Formula & Symmetry & Case & Functional & Remark & Result \\
\hline
vacancy-ordered double perovskite Cs2SnCl6 & Fm-3m & (111) surface, 6.2 Å film & PBEsol+D3(BJ) & - & electron affinity 3.81 eV \\
TiWO5 & Pmn2_1 & point defect F_O (next to 1 Ti and 1 W), F doping level: 5% & GGA-PBEsol & - & density of states within about 0.4 eV of the Fermi level 0.134 states/eV per atom \\
2H-MoS2 & P63/mmc & Bi substituting for S, under +3.6% of biaxial strain in the (0001) plane, 1 in 16 & SCAN & doubtful: the moment doesn't fit the electron count, so bands are partly filled on this k-mesh & net spin moment of the cell 0.812 μB; largest spin moment on one atom 0.187 μB \\
HfW2NbO8 & P2/m & point defect V_O× (next to 2 Nb and 1 W), 24-atom supercell, referenced to the pure elements & GGA-PBEsol & - & defect formation energy 5.80 eV \\
Li3AlGa2S3Se3 & Cm & (010) surface, 16.5 Å film & r2SCAN meta-GGA & - & surface energy 0.32 J/m² \\
In2AlP3 & P-3m1 & point defect Ga_Al, substitution level 1/4 & GGA-PBEsol & - & lattice constant a 3.767 Å; lattice constant c 9.224 Å; mean distance from the doped site to its 6 nearest neighbours 2.575 Å; change in volume per atom 0.241 % \\
tetradymite-type Sb2SeTe2 & - & sheet, 2L & PET-OMAD-S+D3(BJ) (machine-learned potential) & - & cleavage energy 0.72 J/m² \\
Pt3NiS4 (110) surface & Pmmm & film thickness 9.0 Å & GGA-PBE & - & mean distance to the nearest neighbour 2.236 Å; distance between the film's outermost nuclei 7.502 Å; shortest distance between two atoms 2.102 Å \\